ZrSrTeO₆ (P3̄1c) was studied in r2SCAN, where its Zr 4d orbital occupancy per atom equals 1.7, its barycentre of the filled part of the Zr 4d band referenced to the valence band edge Ev equals -2.65 eV, its Te 5s orbital occupancy per atom equals 0.7, its barycentre of the filled part of the Te 5s band referenced to the valence band edge Ev equals -8.54 eV, its Te 5p orbital occupancy per atom equals 1.2 and its barycentre of the filled part of the Te 5p band referenced to the valence band edge Ev equals -4.76 eV. CoNdB₅O₁₀ (P2₁/c) was studied in r2SCAN+U, where its Nd 5d orbital occupancy per atom equals 1.1, its barycentre of the filled part of the Nd 5d band referenced to the valence band edge Ev equals -3.44 eV, its Co 3d orbital occupancy per atom equals 7.2, its barycentre of the filled part of the Co 3d band referenced to the valence band edge Ev equals -2.38 eV, its B 2p orbital occupancy per atom equals 1.1 and its barycentre of the filled part of the B 2p band referenced to the valence band edge Ev equals -5.78 eV. Within r2SCAN+U, LiCoSe₂O₈ (C2/m) is found to have a formation energy from the elements of -1.1 eV/atom. NbTi₂HfN₄ (P2/m) was studied in r2SCAN, where its average Bader charge of Hf equals 2.10 e, its average Bader charge of Ti equals 1.83 e, its average Bader charge of Nb equals 1.74 e and its average Bader charge of N equals -1.87 e.